Simulation summary

Rb₄WRe₂O₁₂ [No. 147] by r²SCAN, of the electrons alone, at long wavelengths → refractive index 1.593, birefringence 0.024